First-principles data

crystal	space group	functional	remark	energy of mixing from Pt4Tl2P3I3 and Pt4Al2P3I3 in the P3m1 structure [meV/atom]
TlAlPt4P3I3	P3m1, no. 156	PBE	doubtful: it includes the strain energy of another functional's geometry	25.17